- AgIn2H7 (R-3m): DFT (r2SCAN) mean atomic volume 11.1 Å³/atom